Computed values

PdSi in contact with AlGaSb₂(110) by r²SCAN -> interfacial energy per unit area (γ_int) 0.411 J m-2